Simulation summary

Calculations on cubic H6 Mg2 Ru1 (Fm-3m) with PBEsol yield a V/N of 7.9 A^3/atom.
Calculations on cubic Ca1 Cd3 (Pm-3m) with PET-OMat-S (machine-learned potential) yield an enthalpy of formation of -0.24 eV atom⁻¹. In the lab, Ca1 Cd3 (phase not stated) shows a formation enthalpy of -126 kJ/mol.
Calculations on KLiMg3O4 (Cm) with HSE06 yield a V/N of 12.3 A^3/atom.
With HSE06, we obtain for trigonal Br1 Ca2 Cl1 H2 O2 (P3m1) (cell parameters taken from Pb2H2O2ClBr) a calculated Eg (direct) of 5.333 eV.